{"compound": "trigonal Na₂BaMg(PO₄)₂", "space_group": "No. 147", "system": "ion: Na, by: vacancy, directions: 1", "method": "r²SCAN (on a learned potential's structures, which DFT didn't relax again where its forces were small, with any size correction from that potential's own relaxations)", "migration energy for vacancy-mediated Na diffusion along the most favorable pathway [eV]": 1.68}